{"formula": "chalcopyrite MgSiP2", "sg": "I-42d, no. 122", "case": "arsenic dopant on a silicon site (As(Si))", "xc": "r2SCAN with HSE06 band edges", "transition level above valence band (+1/0) [eV]": 1.65, "transition level below conduction band (+1/0) [eV]": 0.35}
{"formula": "Cu1 Sn1 Ti1(0001) surface", "sg": "P63mc, no. 186", "case": "top layer half a plane of Ti, then Cu and, on the other side, top layer half a plane of Ti, then Sn", "xc": "DFT-r2SCAN", "mean surface energy [J/m²]": 1.32, "mean tensile surface stress averaged over directions [N/m]": 0.7}
{"formula": "N3 P1 Zr1(110) surface", "sg": "C2/c, no. 15", "case": "top layer N, then Zr", "xc": "DFT-r2SCAN", "surface energy [J/m²]": 1.4}
{"formula": "Mg2 S3 Zn1(33-1) surface", "sg": "Cc, no. 9", "case": "top layer Mg2 S3 Zn1, then Mg2 S3 Zn1, from the bulk band edges", "xc": "DFT-r2SCAN", "electron affinity [eV]": 3.0}
{"formula": "SrNi2P2", "sg": "I4/mmm", "case": "neutral Ni vacancy, Ni-rich", "xc": "DFT-r2SCAN", "defect formation energy [eV]": 1.4}
{"formula": "Br3 Rh1 Te6(10-10) surface", "sg": "R-3c, no. 167", "case": "top layer Br, then Te, Te, Te and RhBr, from the bulk band edges", "xc": "r2SCAN+rVV10", "ionization potential [eV]": 6.1}
{"formula": "Fe2 La2 S5(010) surface", "sg": "Cmc21, no. 36", "case": "top layer FeS2, then S", "xc": "DFT-r2SCAN", "surface energy [J/m²]": 0.5}
{"formula": "HfO2", "sg": "Pca21", "case": "K on Hf's site", "xc": "r2SCAN with HSE06 band edges", "zero phonon line (electron capture at charge -2) [eV]": 4.30, "relaxation energy (electron capture at charge -2) [eV]": 1.43, "mean phonon energy (electron capture at charge -2) [meV]": 63, "lower bound on the Huang Rhys factor (electron capture at charge -2)": 22.6, "classical barrier to nonradiative capture (electron capture at charge -2) [eV]": 1.45, "emission peak if radiative (electron capture at charge -2) [eV]": 2.88}